First-principles data

Task: estimate the HSE06+D3(BJ) result for the neutral silver vacancy (VAg) in AgBiSBr2 (space group Cmcm, orthorhombic) (supercell of 30 atoms) (remark: doubtful).
Answer: net spin moment of the cell 1 μB